[RPBE//rev-vdW-DF2] O2 adsorbed on the Ru(0001) surface precovered with 5.9 × 10^14 O atoms/cm², surface cell area 1.02 nm² (remark: the same calculation in rev-vdW-DF2 missed its lab check on clean surfaces): adsorption energy (negative values indicate binding) = -1.07 eV